DFT results

With PBEsol ΔSCF on r²SCAN geometries, we obtain for the S–vacancy complex (S_{O}–V_{O}) in monoclinic hafnia (charge 0, on the O site with 3 Hf at 2.04 to 2.14 Å, atom: S with 5 Hf at 2.36 to 3.21 Å and 7 O at 2.68 to 2.96 Å, part of the defect) (remark: such values missed their lab check, which had only other elements) a core-level S 2p binding-energy shift (relative to S on O's site at charge 0) of 0.10 eV. Calculations on the N–vacancy complex (N_{S}–V_{S}) in 2H-tungsten disulfide in P6_3/mmc (2H polytype, at the measured lattice, charge +1, atom: S with 3 W at 2.37 to 2.42 Å, 3.3 Å from the defect) with HSE06 ΔSCF on r²SCAN geometries (remark: such values missed their lab check, which had only other elements) yield a core-level S 2p binding-energy shift (relative to the perfect crystal) of 0.57 eV. With PBEsol ΔSCF on r²SCAN geometries, we obtain for the As–S complex (As_{Si}–S_{O}) in alpha-quartz silica (charge +1, atom: S with 1 As at 2.10 Å and 1 Si at 2.14 Å, part of the defect) (remark: such values missed their lab check, which had only other elements) a core-level S 2p binding-energy shift (relative to S on O's site at charge 0) of 2.17 eV.